cubic Fe2In2O7 (Fd-3m) was studied in HSE, where its computed energy gap for one spin direction equals 2.21 eV.
monoclinic KZr2F8 (C2/m) was studied in HSE, where its computed energy gap for one spin direction equals 8.71 eV.
Within HSE, bixbyite-type Ni2O3 is found to have a computed energy gap for one spin direction of 3.71 eV.
monoclinic Ag4Cu2F9 (C2/c) was studied in HSE, where its computed energy gap for one spin direction equals 3.33 eV.